First-principles data

Calculations on a freestanding sheet of LiSbO2 [P4mm, No. 99] (number of layers: 4) with LDA (remark: doubtful) yield a work function of 5.2 eV. Calculations on the (101) surface of Cu2TlSe2 [I4/mmm] (3.7 Å film) with PBE yield a work function of 5.1 eV. With RPBE, we obtain for a thin film exposing the (001) face of FeB (~7 Å thick, outermost B replaced by P) a work function of 4.8 eV. With r2SCAN+D3(BJ), we obtain for a (001)-oriented W2MoSi6 surface [C222, No. 21] (slab thickness = 6.6 Å) a work function of 4.2 eV.